Computed values

We ran r²SCAN+rVV10 on a (110)-oriented surface of magnesium rhodium cobalt silicide (MgRhCoSi) in F-43m (8.2 Å film) and found that its density of states within about 0.2 eV of the Fermi energy is 0.616 states/eV per atom.